Relaxed structures from a DFT study of Ca on Ga's site next to Ge on Ga's site in GaN (P63mc)

They can include metastable forms and reference structures, such as a clean host or a free molecule. Learned potentials proposed many of the starting structures, and made any amorphous part.

A periodic cell (CaGa148GeN150), relaxed in DD-r2SCAN (18.4% exact exchange):
300
Lattice="15.8551 0 0 -7.9275 13.7309 0 0 0 15.4707" pbc="T T T"
Ga 12.684 1.831 0.001
Ga 7.926 4.578 0
Ga 6.34 7.323 -0.001
Ga 4.756 10.069 0
Ga -0.007 12.812 0.003
N -0.001 1.831 1.942
N 3.171 1.821 1.943
N 6.32 1.844 1.915
N 9.522 1.83 1.917
N 12.684 1.831 1.944
N -1.586 4.577 1.942
N 1.582 4.576 1.942
N 4.749 4.579 1.938
N 7.927 4.575 1.944
N 11.101 4.578 1.939
N -3.167 7.327 1.938
N -0.009 7.329 1.943
N 3.168 7.317 1.938
N 6.34 7.323 1.943
N 9.513 7.322 1.942
N 1.586 10.044 1.915
N -4.759 10.068 1.943
N -1.593 10.107 1.927
N 4.754 10.07 1.944
N 7.926 10.071 1.942
N -6.337 12.818 1.938
N -3.143 12.791 1.927
N 3.175 12.824 1.917
N 6.344 12.818 1.939
N -0.07 12.775 2.007
Ga 1.58 0.916 2.581
Ga 4.762 0.932 2.58
Ga 11.096 0.914 2.579
Ga 14.268 0.916 2.58
Ga 7.916 0.982 2.573
Ga -0.002 3.661 2.577
Ga 3.17 3.662 2.578
Ga 6.335 3.672 2.581
Ga 9.516 3.662 2.581
Ga 12.683 3.661 2.58
Ga -1.588 6.404 2.581
Ga 1.584 6.407 2.578
Ga 4.754 6.407 2.578
Ga 7.925 6.406 2.579
Ga 11.097 6.405 2.577
Ga -3.193 9.141 2.586
Ga 3.176 9.144 2.581
Ga 9.504 9.149 2.579
Ga 0.016 9.151 2.58
Ga 6.339 9.154 2.579
Ga -4.779 11.888 2.585
Ge -1.641 11.869 2.554
Ga 1.638 11.858 2.573
Ga 4.758 11.903 2.581
Ga 7.924 11.901 2.577
N 7.926 1.175 4.439
N -1.829 11.76 4.356
N 1.81 11.77 4.439
N 1.582 0.918 4.524
N 4.759 0.914 4.518
N 11.098 0.916 4.523
N 14.273 0.919 4.523
N -0.001 3.662 4.521
N 3.166 3.662 4.522
N 6.315 3.712 4.52
N 9.538 3.711 4.519
N 12.689 3.663 4.523
N -1.585 6.404 4.524
N 1.583 6.404 4.522
N 4.757 6.408 4.52
N 7.927 6.415 4.521
N 11.097 6.41 4.519
N -3.202 9.111 4.519
N 3.201 9.106 4.52
N -0.001 9.157 4.518
N 6.347 9.151 4.521
N 9.506 9.15 4.521
N -4.81 11.896 4.519
N 4.811 11.898 4.52
N 7.929 11.898 4.519
Ga -1.624 10.022 5.142
Ga -3.232 12.807 5.142
Ca -0.006 12.813 5.132
Ga -0.002 1.835 5.158
Ga 3.169 1.833 5.157
Ga 12.682 1.83 5.157
Ga 6.34 1.887 5.154
Ga 9.52 1.881 5.151
Ga -1.583 4.574 5.158
Ga 1.581 4.575 5.157
Ga 4.744 4.593 5.162
Ga 7.928 4.583 5.151
Ga 11.11 4.591 5.16
Ga -3.179 7.301 5.163
Ga 0 7.321 5.157
Ga 3.178 7.305 5.162
Ga 6.341 7.323 5.155
Ga 9.511 7.321 5.156
Ga 1.633 10.041 5.154
Ga -4.768 10.063 5.156
Ga 4.761 10.067 5.151
Ga 7.924 10.069 5.156
Ga -6.365 12.82 5.163
Ga 3.217 12.797 5.151
Ga 6.359 12.819 5.16
N 0.001 1.832 7.102
N 3.173 1.829 7.101
N 6.342 1.837 7.105
N 9.514 1.837 7.105
N 12.684 1.831 7.103
N -1.584 4.578 7.102
N 1.584 4.577 7.101
N 4.752 4.58 7.106
N 7.927 4.578 7.1
N 11.103 4.582 7.105
N -3.171 7.322 7.105
N -0.001 7.326 7.101
N 3.171 7.319 7.106
N 6.341 7.323 7.101
N 9.514 7.324 7.101
N -4.757 10.069 7.099
N -1.589 10.078 7.086
N 1.59 10.067 7.105
N 4.757 10.069 7.1
N 7.928 10.07 7.101
N -6.343 12.817 7.105
N -3.166 12.809 7.086
N 3.177 12.814 7.105
N 6.348 12.818 7.105
N 0.002 12.817 7.354
Ga 1.586 0.917 7.736
Ga 4.764 0.913 7.73
Ga 11.094 0.913 7.734
Ga 14.269 0.916 7.735
Ga 0 3.662 7.736
Ga 3.171 3.661 7.736
Ga 6.341 3.665 7.737
Ga 9.515 3.664 7.736
Ga 12.684 3.661 7.735
Ga -1.584 6.408 7.736
Ga 1.585 6.408 7.735
Ga 4.757 6.408 7.739
Ga 7.927 6.407 7.732
Ga 11.098 6.409 7.739
Ga -3.171 9.155 7.733
Ga 0.002 9.162 7.73
Ga 3.173 9.152 7.737
Ga 6.341 9.154 7.732
Ga 9.511 9.153 7.734
Ga -4.756 11.901 7.733
Ga 4.759 11.901 7.736
Ga 7.928 11.9 7.739
Ga 7.93 0.926 7.78
Ga -1.587 11.9 7.787
Ga 1.596 11.898 7.78
N 1.584 0.916 9.68
N 4.757 0.913 9.681
N 7.927 0.944 9.727
N 11.097 0.915 9.685
N 14.27 0.916 9.68
N 0 3.662 9.68
N 3.169 3.662 9.68
N 6.339 3.666 9.683
N 9.515 3.667 9.683
N 12.685 3.663 9.68
N -1.586 6.407 9.68
N 1.584 6.407 9.68
N 4.757 6.408 9.682
N 7.927 6.409 9.678
N 11.097 6.409 9.682
N 3.173 9.15 9.683
N -3.173 9.151 9.679
N -0.002 9.156 9.681
N 6.343 9.154 9.678
N 9.512 9.154 9.679
N -4.76 11.901 9.679
N -1.61 11.887 9.729
N 1.609 11.887 9.727
N 4.762 11.9 9.683
N 7.928 11.899 9.682
Ga -0.001 1.831 10.313
Ga 3.171 1.831 10.309
Ga 6.338 1.838 10.327
Ga 9.518 1.839 10.328
Ga 12.684 1.831 10.31
Ga -1.586 4.576 10.313
Ga 1.584 4.577 10.313
Ga 4.755 4.579 10.312
Ga 7.927 4.579 10.312
Ga 11.1 4.579 10.313
Ga -3.172 7.322 10.311
Ga 0 7.324 10.309
Ga 3.171 7.321 10.312
Ga 6.342 7.324 10.312
Ga 9.511 7.323 10.312
Ga -4.758 10.069 10.31
Ga -1.59 10.061 10.328
Ga 1.589 10.062 10.327
Ga 4.757 10.069 10.311
Ga 7.926 10.068 10.312
Ga -6.344 12.816 10.311
Ga -3.181 12.817 10.328
Ga 0.003 12.818 10.288
Ga 3.18 12.816 10.328
Ga 6.343 12.816 10.313
N -0.001 1.831 12.257
N 3.167 1.832 12.256
N 6.337 1.834 12.273
N 9.515 1.834 12.272
N 12.686 1.833 12.255
N -1.586 4.576 12.257
N 1.584 4.576 12.258
N 4.754 4.578 12.257
N 7.927 4.579 12.257
N 11.099 4.578 12.258
N -3.172 7.322 12.258
N -0.001 7.32 12.256
N 3.17 7.321 12.257
N 6.341 7.323 12.257
N 9.512 7.323 12.258
N -4.759 10.068 12.257
N -1.588 10.062 12.272
N 1.585 10.064 12.273
N 4.757 10.068 12.256
N 7.926 10.069 12.258
N -6.344 12.816 12.258
N -3.179 12.818 12.272
N 0 12.816 12.255
N 3.175 12.817 12.272
N 6.343 12.816 12.258
Ga 1.583 0.916 12.888
Ga 4.75 0.92 12.889
Ga 7.927 0.912 12.889
Ga 11.103 0.919 12.891
Ga 14.268 0.916 12.89
Ga -0.001 3.661 12.89
Ga 3.169 3.663 12.889
Ga 6.341 3.668 12.89
Ga 9.512 3.666 12.891
Ga 12.684 3.661 12.89
Ga -1.586 6.405 12.888
Ga 1.585 6.406 12.889
Ga 4.756 6.408 12.889
Ga 7.926 6.408 12.891
Ga 11.097 6.407 12.889
Ga -3.177 9.15 12.889
Ga 0 9.146 12.889
Ga 3.175 9.151 12.89
Ga 6.341 9.153 12.891
Ga 9.51 9.152 12.889
Ga -4.764 11.898 12.889
Ga -1.582 11.903 12.875
Ga 1.582 11.902 12.889
Ga 4.76 11.898 12.891
Ga 7.925 11.9 12.889
N 1.583 0.916 14.834
N 4.748 0.915 14.834
N 7.924 0.908 14.847
N 11.103 0.919 14.829
N 14.269 0.916 14.835
N -0.002 3.661 14.836
N 3.169 3.661 14.835
N 6.34 3.667 14.831
N 9.511 3.666 14.833
N 12.683 3.661 14.835
N -1.587 6.406 14.834
N 1.583 6.407 14.835
N 4.756 6.408 14.834
N 7.926 6.408 14.836
N 11.097 6.408 14.834
N -0.005 9.148 14.835
N -3.177 9.151 14.837
N 3.175 9.15 14.831
N 6.341 9.153 14.836
N 9.511 9.153 14.835
N -4.762 11.897 14.837
N -1.586 11.9 14.833
N 1.577 11.902 14.847
N 4.759 11.897 14.833
N 7.926 11.899 14.834
Ga -1.588 10.065 15.431
Ga -3.177 12.817 15.431
Ga -0.003 1.831 15.469
Ga 3.164 1.833 15.468
Ga 6.335 1.839 15.454
Ga 9.52 1.834 15.456
Ga -1.588 4.575 15.469
Ga 1.583 4.576 15.468
Ga 4.754 4.579 15.468
Ga 11.098 4.576 15.468
Ga -3.173 7.317 15.465
Ga -0.002 7.317 15.468
Ga 3.171 7.321 15.468
Ga 9.511 7.321 15.468
Ga -4.763 10.066 15.467
Ga 1.588 10.06 15.454
Ga 7.924 10.069 15.468
Ga -6.349 12.818 15.465
Ga 3.177 12.82 15.456
Ga 6.341 12.816 15.468

A periodic cell (CaGa148GeN150), relaxed in r2SCAN:
300
Lattice="15.919 0 0 -7.9595 13.7863 0 0 0 15.5531" pbc="T T T"
Ga -0.003 1.838 -0.001
Ga 12.735 1.839 0.002
Ga -1.594 4.593 -0.001
Ga 1.59 4.595 -0.001
Ga 7.958 4.596 0.001
Ga 6.366 7.352 0
Ga 9.549 7.351 -0.001
Ga 4.775 10.109 0.001
Ga 7.956 10.11 -0.001
Ga -0.007 12.864 0.004
N 9.56 1.838 1.927
N 6.345 1.852 1.925
N 4.769 4.597 1.948
N 11.146 4.597 1.949
N 3.181 7.346 1.948
N -3.18 7.356 1.948
N -1.6 10.144 1.936
N 1.592 10.084 1.925
N -3.158 12.844 1.936
N -6.363 12.87 1.948
N 3.187 12.876 1.927
N 6.37 12.87 1.949
N -0.001 1.838 1.952
N 3.183 1.828 1.953
N 12.735 1.839 1.954
N -1.593 4.596 1.952
N 1.589 4.594 1.952
N 7.959 4.593 1.953
N -0.009 7.358 1.953
N 6.366 7.352 1.952
N 9.551 7.352 1.951
N -4.779 10.109 1.952
N 4.773 10.111 1.953
N 7.958 10.111 1.951
N -0.068 12.828 2.016
Ga 1.587 0.92 2.596
Ga 4.781 0.936 2.595
Ga 11.14 0.918 2.594
Ga 14.325 0.919 2.594
Ga 7.948 0.986 2.589
Ga -0.002 3.675 2.592
Ga 3.182 3.677 2.593
Ga 6.361 3.687 2.596
Ga 9.554 3.677 2.596
Ga 12.734 3.675 2.594
Ga -1.594 6.429 2.596
Ga 1.591 6.433 2.593
Ga 4.773 6.433 2.593
Ga 7.958 6.432 2.594
Ga 11.142 6.431 2.592
Ga -3.207 9.177 2.601
Ga 0.017 9.187 2.595
Ga 3.189 9.18 2.596
Ga 6.365 9.19 2.594
Ga 9.542 9.186 2.594
Ga -4.799 11.936 2.601
Ge -1.648 11.916 2.57
Ga 1.644 11.905 2.589
Ga 7.956 11.949 2.592
Ga 4.777 11.951 2.596
N -1.835 11.808 4.381
N 1.589 0.922 4.547
N 4.778 0.918 4.542
N 11.143 0.919 4.547
N 14.33 0.923 4.547
N 7.958 1.177 4.463
N -0.001 3.676 4.544
N 3.179 3.677 4.545
N 6.341 3.726 4.544
N 9.576 3.725 4.543
N 12.74 3.678 4.547
N -1.591 6.43 4.547
N 1.589 6.43 4.545
N 4.776 6.434 4.543
N 7.959 6.44 4.544
N 11.142 6.436 4.542
N -3.215 9.147 4.542
N 3.213 9.144 4.544
N 0 9.194 4.542
N 6.373 9.188 4.544
N 9.545 9.187 4.544
N 1.814 11.819 4.463
N -4.829 11.944 4.542
N 4.83 11.946 4.543
N 7.961 11.946 4.542
Ga -0.002 1.843 5.187
Ga 3.182 1.84 5.186
Ga 12.733 1.837 5.185
Ga 6.367 1.893 5.182
Ga 9.558 1.887 5.179
Ga -1.59 4.592 5.187
Ga 1.588 4.593 5.185
Ga 4.763 4.611 5.19
Ga 7.96 4.601 5.179
Ga 11.155 4.609 5.189
Ga -3.192 7.331 5.191
Ga 3.191 7.334 5.19
Ga 0.001 7.35 5.186
Ga 6.366 7.352 5.184
Ga 9.55 7.351 5.184
Ga -4.788 10.104 5.184
Ga -1.63 10.062 5.17
Ga 1.639 10.082 5.182
Ga 4.78 10.108 5.179
Ga 7.957 10.11 5.184
Ga 3.229 12.849 5.179
Ga -6.391 12.872 5.191
Ga -3.244 12.859 5.17
Ca -0.006 12.864 5.161
Ga 6.385 12.871 5.189
N 0.001 1.84 7.139
N 3.185 1.837 7.138
N 6.368 1.844 7.141
N 9.553 1.844 7.141
N 12.736 1.839 7.139
N -1.591 4.596 7.139
N 1.591 4.595 7.138
N 4.771 4.598 7.143
N 7.959 4.596 7.137
N 11.148 4.6 7.142
N 3.184 7.348 7.143
N -3.183 7.351 7.142
N -0.001 7.356 7.138
N 6.367 7.353 7.138
N 9.552 7.353 7.138
N -4.776 10.11 7.136
N -1.595 10.118 7.123
N 1.597 10.108 7.141
N 4.776 10.11 7.137
N 7.96 10.111 7.138
N -6.369 12.869 7.142
N -3.179 12.861 7.123
N 3.189 12.866 7.141
N 6.373 12.869 7.142
N 0.002 12.869 7.389
Ga 1.592 0.921 7.778
Ga 4.783 0.917 7.772
Ga 7.962 0.929 7.821
Ga 11.139 0.917 7.776
Ga 14.326 0.92 7.777
Ga 0 3.677 7.778
Ga 3.183 3.676 7.777
Ga 6.366 3.679 7.779
Ga 9.553 3.678 7.778
Ga 12.735 3.676 7.777
Ga -1.591 6.434 7.778
Ga 1.591 6.434 7.777
Ga 4.776 6.434 7.781
Ga 7.959 6.433 7.775
Ga 11.142 6.435 7.781
Ga -3.183 9.192 7.775
Ga 0.002 9.199 7.772
Ga 3.185 9.189 7.779
Ga 6.366 9.191 7.775
Ga 9.55 9.19 7.776
Ga -4.775 11.949 7.775
Ga -1.593 11.948 7.827
Ga 1.601 11.946 7.821
Ga 4.778 11.949 7.778
Ga 7.959 11.948 7.781
N 1.591 0.92 9.731
N 4.776 0.917 9.731
N 11.142 0.919 9.735
N 14.328 0.92 9.731
N 0 3.677 9.731
N 3.182 3.677 9.73
N 6.365 3.681 9.734
N 9.554 3.682 9.733
N 12.736 3.677 9.731
N -1.592 6.433 9.731
N 1.591 6.433 9.73
N 4.776 6.434 9.733
N 7.959 6.435 9.729
N 11.142 6.435 9.733
N -3.185 9.188 9.729
N -0.002 9.193 9.731
N 3.186 9.187 9.734
N 6.368 9.19 9.729
N 9.551 9.191 9.729
N -4.779 11.949 9.729
N 4.781 11.948 9.733
N 7.96 11.947 9.733
N 7.959 0.947 9.777
N -1.616 11.935 9.778
N 1.616 11.935 9.776
Ga 0.003 12.869 10.344
Ga -0.001 1.839 10.368
Ga 3.184 1.838 10.365
Ga 6.363 1.846 10.382
Ga 9.556 1.847 10.383
Ga 12.735 1.838 10.366
Ga -1.592 4.595 10.368
Ga 1.591 4.595 10.368
Ga 4.774 4.597 10.368
Ga 7.959 4.597 10.367
Ga 11.144 4.597 10.368
Ga -3.185 7.351 10.367
Ga 0 7.353 10.365
Ga 3.184 7.351 10.368
Ga 6.368 7.353 10.368
Ga 9.55 7.353 10.368
Ga -4.777 10.11 10.365
Ga -1.596 10.101 10.383
Ga 1.596 10.103 10.382
Ga 4.777 10.11 10.367
Ga 7.958 10.109 10.368
Ga -6.37 12.868 10.367
Ga -3.194 12.869 10.383
Ga 3.193 12.868 10.383
Ga 6.369 12.868 10.368
N -0.001 1.839 12.322
N 3.18 1.84 12.32
N 6.362 1.841 12.337
N 9.554 1.841 12.337
N 12.738 1.84 12.319
N -1.592 4.595 12.322
N 1.59 4.595 12.322
N 4.773 4.596 12.322
N 7.959 4.597 12.321
N 11.144 4.596 12.322
N -0.001 7.349 12.32
N -3.185 7.351 12.322
N 3.183 7.35 12.322
N 6.367 7.353 12.322
N 9.55 7.353 12.322
N -4.778 10.109 12.321
N -1.594 10.103 12.336
N 1.591 10.105 12.337
N 4.777 10.109 12.321
N 7.958 10.109 12.322
N -6.37 12.867 12.322
N -3.191 12.869 12.336
N 0 12.868 12.318
N 3.187 12.868 12.337
N 6.368 12.868 12.322
Ga -1.588 11.951 12.945
Ga 1.589 0.92 12.958
Ga 4.769 0.924 12.959
Ga 7.959 0.915 12.958
Ga 11.148 0.922 12.96
Ga 14.326 0.92 12.959
Ga -0.001 3.676 12.96
Ga 3.182 3.677 12.959
Ga 6.366 3.682 12.959
Ga 9.551 3.681 12.961
Ga 12.735 3.676 12.959
Ga -1.593 6.431 12.958
Ga 1.591 6.432 12.959
Ga 4.775 6.434 12.959
Ga 7.958 6.434 12.96
Ga 11.141 6.432 12.959
Ga -3.19 9.187 12.958
Ga 0 9.183 12.959
Ga 3.188 9.188 12.959
Ga 6.367 9.19 12.96
Ga 9.548 9.189 12.959
Ga -4.783 11.946 12.958
Ga 4.779 11.946 12.961
Ga 7.957 11.948 12.959
Ga 1.588 11.95 12.958
N 1.589 0.919 14.912
N 4.768 0.919 14.912
N 7.956 0.912 14.925
N 11.148 0.922 14.907
N 14.326 0.919 14.913
N -0.002 3.676 14.914
N 3.182 3.675 14.913
N 6.366 3.682 14.91
N 9.549 3.681 14.911
N 12.735 3.676 14.913
N -1.594 6.432 14.912
N 1.59 6.433 14.913
N 4.775 6.434 14.912
N 7.958 6.434 14.914
N 11.142 6.434 14.912
N -3.189 9.188 14.915
N -0.004 9.184 14.912
N 3.188 9.187 14.91
N 6.367 9.19 14.914
N 9.549 9.19 14.913
N -4.781 11.945 14.915
N -1.593 11.948 14.91
N 1.584 11.95 14.925
N 4.778 11.945 14.911
N 7.958 11.947 14.912
Ga 6.36 1.846 15.538
Ga 9.558 1.841 15.539
Ga -3.186 7.347 15.548
Ga -1.594 10.105 15.514
Ga 1.595 10.1 15.538
Ga -6.374 12.869 15.548
Ga -3.19 12.868 15.514
Ga 3.189 12.872 15.539
Ga 3.177 1.84 15.551
Ga 4.773 4.597 15.551
Ga 11.143 4.595 15.551
Ga -0.002 7.347 15.551
Ga 3.184 7.35 15.551
Ga -4.782 10.107 15.551
Ga 6.366 12.868 15.551

A periodic cell (CaGa148GeN150, charge +1, net moment 1 μB), relaxed in HSEsol:
300
Lattice="15.8109 0 0 -7.9054 13.6926 0 0 0 15.4283" pbc="T T T"
Ga 6.341 1.831 0.003
Ga 9.456 1.836 0.005
Ga 12.529 1.858 0.027
Ga 7.905 4.571 -0.001
Ga 11.061 4.58 -0.001
Ga -3.173 7.318 0.003
Ga 3.175 7.311 0.002
Ga 6.33 7.301 -0.001
Ga 9.483 7.303 0
Ga -4.733 10.023 0.003
Ga 4.737 10.01 0.004
Ga 7.915 10.032 -0.001
Ga 6.295 12.66 0.025
Ga -0.004 12.778 -0.001
Ga 3.142 12.769 0.001
N 3.168 1.828 1.941
N 6.329 1.831 1.942
N 9.487 1.83 1.941
N 12.646 1.83 1.947
N 4.732 4.568 1.941
N 7.907 4.568 1.939
N 11.083 4.567 1.941
N -3.158 7.295 1.945
N 0.001 7.304 1.94
N 3.16 7.295 1.944
N 6.325 7.305 1.939
N 9.488 7.304 1.939
N -4.743 10.04 1.943
N -1.581 10.041 1.938
N 1.584 10.041 1.938
N 4.745 10.043 1.941
N 7.906 10.048 1.939
N -6.327 12.794 1.942
N -3.162 12.782 1.936
N 0.002 12.782 1.938
N 3.165 12.782 1.939
N 6.332 12.796 1.945
N -1.526 4.539 1.973
N 1.526 4.537 1.971
N -0.006 1.892 2.134
Ga 1.601 0.918 2.602
Ga 4.751 0.912 2.573
Ga 7.904 0.913 2.576
Ga 11.054 0.908 2.585
Ga 14.213 0.918 2.626
Ga 3.173 3.639 2.581
Ga 12.642 3.65 2.592
Ge 0.002 3.653 2.606
Ga 6.325 3.654 2.572
Ga 9.487 3.656 2.574
Ga -1.575 6.413 2.586
Ga 1.577 6.409 2.583
Ga 4.747 6.392 2.576
Ga 7.906 6.393 2.574
Ga 11.065 6.396 2.578
Ga -3.16 9.131 2.576
Ga 0 9.136 2.572
Ga 3.161 9.129 2.576
Ga 6.328 9.129 2.574
Ga 9.488 9.129 2.574
Ga -4.74 11.869 2.573
Ga -1.582 11.868 2.569
Ga 1.578 11.866 2.572
Ga 4.739 11.866 2.582
Ga 7.917 11.869 2.582
N 1.593 0.911 4.537
N 4.746 0.915 4.512
N 7.906 0.914 4.512
N 11.066 0.915 4.517
N 14.214 0.909 4.548
N 0 3.679 4.483
N 3.16 3.653 4.516
N 6.325 3.654 4.509
N 9.488 3.654 4.51
N 12.652 3.652 4.521
N -1.581 6.396 4.516
N 1.581 6.396 4.515
N 4.744 6.392 4.512
N 7.906 6.392 4.511
N 11.068 6.392 4.513
N -3.161 9.13 4.512
N 0 9.131 4.509
N 3.162 9.131 4.511
N 6.325 9.13 4.51
N 9.487 9.13 4.511
N -4.742 11.868 4.511
N -1.58 11.868 4.508
N 1.581 11.868 4.509
N 4.743 11.868 4.515
N 7.905 11.872 4.518
Ga 0.003 1.814 5.139
Ga 6.326 1.828 5.144
Ga 9.481 1.829 5.146
Ga 4.749 4.568 5.145
Ga 7.905 4.567 5.144
Ga 11.061 4.57 5.148
Ga -3.168 7.311 5.149
Ga 3.168 7.309 5.147
Ga 6.326 7.304 5.145
Ga 9.485 7.305 5.146
Ga -4.743 10.042 5.143
Ga -1.581 10.045 5.145
Ga 1.581 10.044 5.145
Ga 4.744 10.039 5.145
Ga 7.906 10.04 5.144
Ga -3.16 12.78 5.143
Ga -0.001 12.78 5.144
Ga 3.158 12.779 5.147
Ga 3.173 1.825 5.159
Ga 12.637 1.826 5.168
Ga -1.597 4.584 5.161
Ga 1.601 4.583 5.158
Ga 0.001 7.313 5.151
Ga -6.318 12.776 5.156
Ga 6.322 12.771 5.163
N -0.001 1.834 7.076
N 3.163 1.828 7.092
N 6.324 1.828 7.08
N 9.484 1.829 7.082
N 12.645 1.828 7.099
N -1.577 4.565 7.086
N 1.576 4.564 7.084
N 4.744 4.567 7.08
N 7.905 4.566 7.081
N 11.066 4.567 7.082
N -3.163 7.303 7.083
N 0 7.305 7.083
N 3.162 7.302 7.082
N 6.324 7.303 7.082
N 9.486 7.303 7.082
N -4.743 10.041 7.08
N -1.581 10.042 7.082
N 1.58 10.041 7.082
N 4.743 10.039 7.081
N 7.905 10.039 7.08
N -6.324 12.781 7.091
N -3.161 12.78 7.079
N -0.001 12.78 7.081
N 3.159 12.779 7.081
N 6.323 12.78 7.096
Ga 1.58 0.916 7.719
Ga 4.748 0.911 7.714
Ga 7.903 0.913 7.713
Ga 11.058 0.91 7.714
Ga 14.232 0.916 7.72
Ga 0.001 3.65 7.729
Ga 3.167 3.654 7.715
Ga 6.325 3.653 7.715
Ga 9.484 3.654 7.716
Ga 12.643 3.658 7.714
Ga -1.581 6.397 7.718
Ga 1.581 6.396 7.717
Ga 4.744 6.391 7.716
Ga 7.905 6.391 7.715
Ga 11.066 6.393 7.717
Ga -3.162 9.131 7.715
Ga -0.001 9.132 7.718
Ga 3.161 9.128 7.715
Ga 6.325 9.127 7.714
Ga 9.487 9.129 7.714
Ga -4.739 11.866 7.713
Ga -1.582 11.867 7.715
Ga 1.577 11.866 7.715
Ga 4.737 11.863 7.713
Ga 7.908 11.861 7.712
N 4.746 0.911 9.649
N 11.057 0.909 9.65
N 3.165 3.656 9.646
N 12.644 3.659 9.647
N -4.739 11.864 9.648
N 4.734 11.86 9.648
N 7.907 11.859 9.645
N 1.576 0.916 9.663
N 7.903 0.912 9.651
N 14.231 0.915 9.669
N -0.001 3.647 9.669
N 6.324 3.653 9.653
N 9.485 3.653 9.654
N -1.581 6.393 9.652
N 1.579 6.392 9.651
N 4.743 6.39 9.654
N 7.905 6.39 9.653
N 11.067 6.391 9.654
N -3.161 9.128 9.652
N -0.001 9.127 9.655
N 3.159 9.126 9.652
N 6.324 9.127 9.652
N 9.487 9.128 9.652
N -1.582 11.866 9.653
N 1.577 11.865 9.653
Ga 0.004 1.825 10.311
Ga 3.171 1.831 10.273
Ga 6.323 1.827 10.283
Ga 9.478 1.828 10.281
Ga 12.631 1.834 10.257
Ga -1.588 4.571 10.279
Ga 1.59 4.569 10.279
Ga 4.745 4.565 10.287
Ga 7.903 4.566 10.285
Ga 11.062 4.569 10.286
Ga -3.163 7.305 10.285
Ga 0 7.303 10.289
Ga 3.162 7.302 10.285
Ga 6.324 7.302 10.285
Ga 9.485 7.303 10.285
Ga -4.742 10.04 10.283
Ga -1.582 10.042 10.285
Ga 1.579 10.04 10.285
Ga 4.741 10.034 10.281
Ga 7.906 10.035 10.284
Ga -6.322 12.77 10.272
Ga -3.162 12.78 10.286
Ga -0.003 12.78 10.283
Ga 3.156 12.776 10.28
Ga 6.323 12.76 10.255
N 3.181 1.837 12.203
N 6.327 1.829 12.221
N 9.476 1.83 12.22
N 12.615 1.838 12.196
N -1.598 4.574 12.21
N 1.596 4.572 12.209
N 4.745 4.566 12.228
N 7.905 4.566 12.225
N 11.064 4.566 12.229
N -3.164 7.304 12.224
N 0 7.299 12.231
N 3.163 7.301 12.224
N 6.325 7.302 12.224
N 9.485 7.302 12.224
N -4.742 10.035 12.22
N -1.581 10.04 12.224
N 1.58 10.039 12.224
N 4.74 10.03 12.22
N 7.905 10.036 12.225
N 6.317 12.745 12.194
N -6.322 12.756 12.202
N -3.163 12.78 12.225
N -0.002 12.78 12.223
N 3.158 12.778 12.223
N -0.008 1.816 12.294
Ga 14.174 0.88 12.732
Ga 1.639 0.88 12.842
Ga 11.045 0.911 12.84
Ga 0.001 3.705 12.843
Ga 12.645 3.658 12.848
Ga 4.731 11.849 12.84
Ga 7.911 11.861 12.844
Ga 4.751 0.914 12.857
Ga 7.899 0.912 12.852
Ga 3.165 3.651 12.857
Ga 6.325 3.652 12.856
Ga 9.482 3.654 12.855
Ga -1.587 6.397 12.86
Ga 1.585 6.392 12.862
Ga 4.745 6.39 12.856
Ga 7.905 6.391 12.854
Ga 11.066 6.394 12.854
Ga -3.162 9.128 12.855
Ga -0.002 9.128 12.856
Ga 3.158 9.123 12.853
Ga 6.325 9.124 12.854
Ga 9.489 9.126 12.853
Ga -4.738 11.857 12.855
Ga -1.582 11.866 12.855
Ga 1.574 11.863 12.853
N 13.868 0.707 14.663
N 1.789 0.796 14.725
N 0 3.856 14.733
N 4.795 0.911 14.794
N 7.909 0.909 14.792
N 11.02 0.901 14.786
N 3.162 3.655 14.806
N 6.329 3.656 14.798
N 9.489 3.656 14.799
N 12.657 3.657 14.806
N -1.601 6.426 14.805
N 1.601 6.422 14.807
N 4.749 6.393 14.798
N 7.907 6.392 14.795
N 11.066 6.395 14.797
N -3.157 9.127 14.795
N 0 9.132 14.796
N 3.159 9.129 14.794
N 6.328 9.129 14.797
N 9.489 9.125 14.795
N -4.712 11.822 14.793
N 4.708 11.832 14.786
N -1.575 11.863 14.794
N 1.574 11.862 14.794
N 7.911 11.872 14.795
Ca -0.081 1.748 15.305
Ga 3.207 1.811 15.42
Ga -1.573 4.611 15.412
Ga 1.584 4.593 15.407
Ga 4.747 4.567 15.425
Ga 0.002 7.311 15.423
Ga -1.581 10.042 15.426
Ga 1.578 10.039 15.427
Ga -6.27 12.749 15.422
Ga -3.154 12.778 15.42
